DFT results

At the PBEsol level, a (100)-oriented As2Ga3P surface in Imm2 (3.9 Å film) shows an ionization potential of 5.33 eV.
Measurements on PbS (Fm-3m) find an ionisation energy of 5 eV (photoemission threshold). At the TPSS level, a (001)-oriented surface of galena (lead(II) sulfide) (8.9 Å film) shows an ionization potential of 4.35 eV.